{"formula": "intermetallic HfNb₂Ga₂", "sg": "P4/mbm, tetragonal", "case": "(100) slab, film thickness 7.0 Å", "xc": "r2SCAN meta-GGA", "theoretical Eg [eV]": 0.00}
{"formula": "Ga₇AlTe₂Se₆", "sg": "P3m1, trigonal", "case": "cadmium substitutional on gallium (site 3 of 7), 1/28 substitution", "xc": "r2SCAN+D3(BJ)", "remark": "doubtful: the moment doesn't fit the electron count, so bands are partly filled on this k-mesh", "net magnetic moment of the simulation cell (spin only) [μ_B]": 0.779, "largest single-site spin moment (m_max) [μ_B]": 0.072}
{"formula": "Zn4STe3", "sg": "P1", "xc": "DFT (PBEsol)", "theoretical maximum bandgap in the neighbourhood of the Fermi energy [eV]": 0.775, "theoretical energy gap between occupied and unoccupied states [eV]": 0.775}
{"formula": "intermetallic Au₂SnBi₂", "sg": "P2₁/m, monoclinic", "xc": "WC", "DOS near EF (about ±0.2 eV) [states/eV per atom]": 0.391}
{"formula": "intermetallic Mg₂WPd₉", "sg": "P4/mmm, tetragonal", "case": "neutral palladium antisite on the tungsten site, 48-atom cell, μi = μi(pure element)", "xc": "HSE06 hybrid DFT", "remark": "doubtful: it includes the strain energy of another functional's geometry", "energy of formation [eV]": 0.23}
{"formula": "Cd₄ZnS₄Se", "sg": "R3m, rhombohedral", "case": "(112̄0) slab, film thickness 8.2 Å", "xc": "DFT-LDA", "ionisation energy [eV]": 6.03}
{"formula": "CrPt3", "sg": "P63/mmc", "case": "(0001) surface, 6.7 Å film", "xc": "r2SCAN meta-GGA", "magnetic moment [Bohr magnetons per atom]": 0.88}
{"formula": "InGa₃P₂As₂", "sg": "Pmm2, orthorhombic", "case": "neutral phosphorus vacancy defect (next to 2 Ga and 2 In), calculated in a cell of 32 atoms", "xc": "PBEsol+D3", "remark": "doubtful", "net magnetic moment of the simulation cell (spin only) [μ_B]": 0.369, "largest single-site spin moment (m_max) [μ_B]": 0.028}
{"formula": "Rh2Pd13", "sg": "P-1", "case": "(001) surface, 7.6 Å film", "xc": "HSE06 hybrid DFT", "DOS near EF (about ±0.2 eV) [states/eV per atom]": 0.507, "spin polarisation near the Fermi level [%]": -62.31, "largest single-site spin moment (m_max) [μ_B]": 1.701}
{"formula": "vanadium tungsten germanide (VWGe₄)", "sg": "P4/mmm, tetragonal", "xc": "SevenNet-l3i5 (machine-learned potential)", "arithmetic mean of the Voigt and Reuss shear moduli [GPa]": 56.32, "Young's modulus (Voigt–Reuss–Hill average) [GPa]": 148.7, "elastic modulus C11 [GPa]": 206.5, "elastic modulus C12 [GPa]": 165.4, "elastic modulus C13 [GPa]": 74.89, "elastic modulus C33 [GPa]": 208.9}
{"formula": "rubidium potassium selenide (RbKSe₅)", "sg": "Cm, monoclinic", "case": "(010) slab, film thickness 8.4 Å", "xc": "HLE16", "ionisation energy [eV]": 5.49}
{"formula": "Nb2SSe3", "sg": "P-6m2", "case": "Ta substituting for Nb (site 1 of 3), 1 in 12", "xc": "DFT-LDA", "remark": "doubtful: it includes the strain energy of another functional's geometry", "ΔE_sub [eV]": 0.10}
{"formula": "SiC₃O₈", "sg": "C2, monoclinic", "xc": "WC", "remark": "doubtful: it includes the strain energy of another functional's geometry", "E_f [eV/atom]": -1.37}
{"formula": "luzonite Cu₃AsS₄", "case": "tellurium substitutional on arsenic, 1/5 substitution", "xc": "r2SCAN+rVV10", "DOS near EF (about ±0.4 eV) [states/eV per atom]": 0.284}
{"formula": "Rh2Au3Zn4", "sg": "P-3m1", "xc": "PET-OMat-S (machine-learned potential)", "bulk modulus B [GPa]": 137}
{"formula": "intermetallic Pt₃Zn₂", "sg": "R3̄m, rhombohedral", "case": "(101̄1) slab, film thickness 9.7 Å", "xc": "DFT (PBEsol)", "surface formation energy [J m⁻²]": 1.88}